SiF2I2 on Si-terminated Mo5Si3(110)
functional: rev-vdW-DF2
shortest I–Mo bond length between adsorbate and surface: 2.85 Å
maximum F-Si bond length within the adsorbate: 1.60 Å
maximum Si-I bond length within the adsorbate: 2.60 Å

atomic I adsorbed on Mo/Si-terminated tetragonal MoSi2(110)
functional: rev-vdW-DF2
shortest I–Mo bond length between adsorbate and surface: 2.77 Å

CH3CH2I on Mo(110)
functional: rev-vdW-DF2
shortest I–Mo bond length between adsorbate and surface: 2.81 Å
adsorbate C–H bond length: 1.10 Å
internal C-C bond length of the adsorbate: 1.50 Å
adsorbate C–I bond length: 2.30 Å